First-principles data

Crystal	Symmetry	System	Method	Paramagnetic DMFT band gap [eV]
B3Co10Ge	Fm-3m	double counting: fixed, kelvin: 600	r²SCAN+DMFT at 600 K with a fixed double counting, paramagnetic	0.0